{"formula": "polar orthorhombic (Pca21) Hf0.5Zr0.5O2 with Y on 9.38% of the cation sites and V on 9.38% of the cation sites", "case": "stress-free, one quasi-random Hf13Zr13Y3V3O64 cell, uniform polarization reversal through the tetragonal structure", "xc": "r2SCAN+rVV10", "remark": "the polar phase is strongly distorted", "transition-state cell volume normalized per cation site [Å^3]": 33.81, "calculated electronic band gap (at the transition state) [eV]": 2.46}
{"formula": "free h-BN monolayer in vacuum", "case": "one impact of a neutral 15 eV Ar atom, incident along the normal, on a line that passes 0.71 Å from B at the top and 0.73 Å from N at the top, slab at 0 K, at the moment of the greatest force on the projectile", "xc": "DFT-r2SCAN", "remark": "not checked against measurements; one trajectory, not a mean", "E_pot relative to the resting slab plus the isolated projectile [eV]": 7.36}
{"formula": "4H-SiC (P63mc) with Be on 1.56% of the C sites (7.6×10²⁰ cm⁻³)", "case": "periodic array of neutral dopants, site beside 4 Si (quasi-cubic), at the undoped r2SCAN lattice, site symmetry 3m, no spin-orbit coupling", "xc": "HSE06 on r2SCAN geometries", "remark": "not checked against measurements; another form is close in energy, and other methods may prefer it; the valence band edge is ill-defined", "calculated average energy above E_V of the second-lowest majority-spin defect band in the gap [eV]": 0.58, "calculated second-lowest majority-spin in-gap impurity band bottom above the VBM [eV]": 0.52, "calculated maximum energy of the second-lowest majority-spin in-gap impurity band above the VBM [eV]": 0.75, "occupancy of the second-lowest majority-spin band of impurity states in the forbidden gap [%]": 100, "Be character of the second-lowest majority-spin impurity band in the band gap [%]": 23, "contribution of the neighbors of Be to the second-lowest majority-spin impurity band in the gap [%]": 25}
{"formula": "amorphous indium zinc oxide with an atomic In:Zn ratio of 1:1", "case": "O atom (bonded to 2 In and 1 Zn at 1.98 to 2.06 Å), undefected host, quenched structure no. 7", "xc": "DFT-r2SCAN", "remark": "such values missed their lab check; a learned potential made the glass", "¹⁷O C_Q [MHz]": 5.42, "quadrupolar asymmetry": 0.86}
{"formula": "amorphous SiOCN containing 11 atomic percent hydrogen (modeled as Si40O40N18C10H14)", "case": "reaction Si-C + H2S → Si-SH + H-C of one molecule with one Si-C bond, for a 1.88 Å Si–C bond picked as representative, Si environment 2 O + 1 N + 1 C, leaving C attached to 4 Si at 105°, 111° and 122° to the bond", "xc": "rev-vdW-DF2 on r2SCAN+rVV10 geometries", "remark": "not checked against measurements; the glass is a bond-switching model", "energy of the unreacted molecule adjacent to the bond vs. the isolated molecule and guest-free glass [eV]": -0.37}
{"formula": "HfO2", "sg": "Pca21", "case": "Sr on Hf's site, net spin 2 μB at charge +2 and 1 μB at charge +1, in a metastable form at charge +1", "xc": "HISS", "remark": "the same atoms are lower as another defect; such values missed their lab check", "vertical emission energy for radiative capture of an electron by the defect in charge state +2 [eV]": 4.34, "E_abs for hole photoemission to the valence band from q = +2 (vertical) [eV]": 2.63}
{"formula": "clean Ir(111)", "case": "band of the rock of CH3 bonded to Si (the highest in wavenumber of 3 such; 3 modes per cell) at the reacting site after the step SiHMe3 → SiMe3* + H*, 1.0 nm² supercell", "xc": "DFT-PBEsol", "remark": "such values missed their lab check in r2SCAN+rVV10; the product may have lower forms", "harmonic band position averaged over modes with intensities as weights [cm^-1]": 782}
{"formula": "polar orthorhombic (Pca21) Hf0.5Zr0.5O2 with La on 3.12% of the cation sites and H on 1.56% of the anion sites", "case": "σ = 0, Zr16Hf15LaO63H SQS (one configuration), monodomain, direction 1 = longest axis, direction 3 = +P defined from the fluorite structure", "xc": "r2SCAN+rVV10", "remark": "not checked against measurements", "piezoelectric charge coefficient (d33) [pm/V]": -2.5, "piezoelectric charge coefficient (d31) [pm/V]": -2.6, "piezoelectric charge coefficient (d32) [pm/V]": -2.4, "piezoelectric charge coefficient (d15) [pm/V]": -2.8, "piezoelectric charge coefficient (d24) [pm/V]": 7.0, "clamped-film piezoelectric coefficient d33,f along c [pm/V]": -4.13}
{"formula": "dissociation of adsorbed AlH(CH3)2 into adsorbed Al(CH3)2 and adsorbed H on the Al-terminated (100) surface of RuAl precovered with 2.5 ethylcyclopentadienyl (EtCp) per nm²", "case": "1.61 nm² surface supercell", "xc": "RPBE//rev-vdW-DF2", "remark": "the layer rearranges into a higher form than its reference, and a lower one may exist; the search may have missed a lower arrangement of the layer; the reactant is unbound in this method, so this means little", "activation barrier relative to the adsorbed reactant [eV]": 1.59}
{"formula": "ZrF3-OSi(OH)3 + HF2⁻ reaction in water (Zr–O bond breaking, Zr silicate cluster model)", "case": "3 additional explicit H₂O, etchant at 1 mol L⁻¹, path starting with binding of the new group at the metal center", "xc": "ωB97M-V/C-PCM//B3LYP-D4", "remark": "this method missed its lab check; the change with temperature is unreliable; the metal has fewer neighbors than in many solids, so may react far more easily than its film; the metal may hold too few waters; ωB97M-V's barriers on metals are below measured ones; forms with a further bridge, which can be much lower, were left out", "log₁₀(k_TST/s⁻¹) per bond (80 °C, [etchant] = 1 M)": 7.2}
{"formula": "N on the O site near the interface of SiO2 on Si3N4", "case": "interface 2, depth 5.2 Å into a-SiO2, 2 silicon neighbors", "xc": "DFT-HSE06", "remark": "one site in one model", "spin-only total magnetic moment of the supercell, charge state 0 [Bohr magnetons]": 1, "shortest bond length of the N atom, to Si, charge state 0 [Å]": 1.697, "IAO atomic charge of N for the defect in charge state 0 [e]": -0.81, "peak single-atom spin from Hirshfeld population analysis, on N, in the 0 charge state [Bohr magnetons]": 0.75}
{"formula": "monoclinic ZrO2", "case": "C_O-Ca_Zr, lowest-energy configuration for each charge state", "xc": "DFT-HSE06", "remark": "not checked against measurements", "lowest principal value of the elastic dipole tensor for q = +4, E_F = E_VBM (positive = expansive) [eV]": 17.6, "intermediate principal value of the elastic dipole tensor (positive = expansive) for charge state +4, Fermi level at the VBM [eV]": 20.8, "largest principal elastic dipole component, q = +4, Fermi level referenced to and set at the VBM (positive sign for lattice dilation) [eV]": 27.0}
{"formula": "the reaction HCOOH* → COOH* + H* on Ru(10-15) precovered with 1.2 dmpd per nm²", "case": "1.69 nm² cell, dmpd: 2,4-dimethylpentadienyl", "xc": "optB88-vdW//rev-vdW-DF2", "remark": "not checked against measurements", "reaction energy with each species adsorbed separately [eV]": -0.51}
{"formula": "the aqueous conversion of [V(C5H7O2)(H2O)4]²⁺ (octahedral, triplet, ligand bound by 2 carbonyl O) to [V(C5H7O2)(H2O)5]²⁺ (capped octahedral, triplet, ligand bound by 2 carbonyl O)", "case": "balanced by liquid water; ligand, in any protonation state: acetylacetonate", "xc": "PBE0-D3(BJ)/SMD//B3LYP-D4 with no outer waters", "remark": "not checked against measurements", "ΔG° at 25 °C [kJ/mol]": 39.3}
{"formula": "ZnSe (F-43m) with Al on 6.25% of the Zn sites (1.4×10²¹ cm⁻³)", "case": "periodic array of neutral dopants, at the undoped r2SCAN lattice, no spin-orbit coupling", "xc": "TASK on r2SCAN geometries", "remark": "not checked against measurements", "calculated bandgap of the undoped material [eV]": 2.808}
{"formula": "reaction Ni(CH2CHCH2)Cp(g) + AlI3(g) → NiAl(s) + CpH(g) + 1/2 CH2CHCHCH2(g) + 1/2 C2H2(g) + 3/2 I2(g)", "xc": "CCSD(T) with measured sublimation enthalpies and rev-vdW-DF2's formation energy of the solid", "ΔH(298 K) of reaction [eV]": 2.92}
{"formula": "Si0.5Ge0.5(100)-(2×1), with one Cl on each dimer atom", "case": "one impact of a neutral 50 eV Ar atom, incident at 75° from the normal, on a line that passes 1.96 Å from Cl 2.0 Å above the top and 1.78 Å from Cl 1.9 Å above the top, slab at 0 K", "xc": "r2SCAN molecular dynamics", "remark": "not checked against measurements; one trajectory, not a mean", "number of ruptured substrate bonds in the final configuration": 0.00}
{"formula": "clean Si(100) p(2×2) with buckled dimers", "case": "reaction Si2Cl6 → SiCl3* + SiCl3* (dissociative adsorption; SiCl3 = trichlorosilyl), 1.18 nm² surface cell", "xc": "r2SCAN+rVV10", "remark": "its k-points omit Γ, so the gap may be too wide", "vacuum-referenced highest occupied level of the unreacted slab [eV]": -5.35, "slab LUMO energy relative to vacuum before the reaction step [eV]": -4.91, "highest occupied level of the slab relative to the vacuum level after the reaction and removal of any gaseous product [eV]": -5.39, "post-reaction slab LUMO (vs. vacuum, any volatile product removed) [eV]": -4.73}
{"formula": "bare Co(0001)", "case": "Co atom (bonded to 7 C, and to 2 Co of the surface) of intact adsorbed CoCp(CO)2, coverage 1.19 per nm²", "xc": "r2SCAN ΔSCF on r2SCAN+rVV10 geometries", "remark": "its lab check passed, but had no case like this; less sure for a transition metal in a compound", "Co 2p3/2 relative binding energy (substrate line set to zero) [eV]": 0.68, "initial-state component of the Co 2p3/2 binding energy shift with respect to the substrate line [eV]": 0.14, "final-state (screening) contribution to the Co 2p3/2 binding energy shift from the substrate line [eV]": 0.54}
{"formula": "amorphous indium gallium oxide with an atomic In:Ga ratio of 3:1", "case": "O atom (bonded to 3 In; 3.74 Å from the defect) at interstitial H (charge +1; as a hydroxyl; nearest metals Ga at 2.5 Å, In at 2.6 Å, In at 2.9 Å, In at 3.0 Å and In at 3.1 Å)", "xc": "DFT-r2SCAN", "remark": "such values missed their lab check; a learned potential made the glass", "¹⁷O C_Q [MHz]": 4.73, "quadrupolar asymmetry": 0.73}
{"formula": "F_i defect in amorphous Ga-Zn oxide, cation ratio Ga:Zn = 1:1", "case": "site where it relaxes to a fluoride ion in charge state -1, F coordinated to two Zn atoms at 1.94 and 1.99 Å, E_F at the CBM, relative to ½F2", "xc": "DD-PBE0", "remark": "a learned potential made the glass; not checked against measurements; one site in one model; includes a lasting rearrangement of the glass", "formation energy in charge state -1 [eV]": -4.34}
{"formula": "the aqueous cleavage of the Ge-Ge bond of GeH(GeH3)(OH)-GeH3 (a cluster model of germanium) by OH⁻ with N(CH3)4⁺", "case": "3 further explicit waters, etchant at 1 mol/L, its parts already together, associative path", "xc": "ωB97M-V/C-PCM//B3LYP-D4", "remark": "this method missed its lab check; the change with temperature is unreliable; ωB97M-V's barriers for Ge and SiGe are far above those from measured etch rates", "log10 of the Eyring rate constant per bond (s⁻¹) at 80 °C and 1 M preassociated etchant": 3.5}
{"formula": "4H-SiC", "case": "Ge_Si-F_i, 4H phase, q = -1, Si lattice site with 4 Si–C distances of 1.88–1.89 Å", "xc": "DFT-r2SCAN", "remark": "such values missed their lab check", "initial-state E_B(defective) − E_B(pristine) for C 1s, averaged over 2 atoms 1.7 Å from the defect center [eV]": -0.44, "initial-state E_B(defective) − E_B(pristine) for Si 2p, averaged over 2 atoms 2.2 Å from the defect center [eV]": -0.23, "initial-state chemical shift of the carbon 1s binding energy for one atom 2.5 Å from the centre of the defect, referenced to the perfect lattice [eV]": -0.77, "initial-state E_B(defective) − E_B(pristine) for Si 2p, averaged over 2 atoms 2.6 Å from the defect center [eV]": -0.38, "initial-state chemical shift of the carbon 1s binding energy for one atom 2.7 Å from the centre of the defect, referenced to the perfect lattice [eV]": -0.21, "initial-state chemical shift of the carbon 1s binding energy for one atom 2.8 Å from the centre of the defect, referenced to the perfect lattice [eV]": -0.54}
{"formula": "Si2H6 on F-precovered Rh(111) (11.9 F/nm²)", "case": "1.01 nm² surface supercell", "xc": "RPBE//rev-vdW-DF2", "remark": "the same calculation in rev-vdW-DF2 missed its lab check on clean surfaces; an adsorbed state may be short-lived; it may split as it lands", "chemisorption or physisorption energy (negative if bound) [eV]": 0.47}